Computed values

formula  symmetry  method  result
monoclinic K2MoAs2O9  P21/c, #14  r²SCAN with spin–orbit coupling  valence spin splitting 0.00 meV; valence spin splitting coefficient α 0.00 eV Å; conduction spin splitting 0.00 meV; conduction spin splitting coefficient α 0.00 eV Å
Na2Ca3PaS6  C2/m  r2SCAN  magnetisation 0.042 T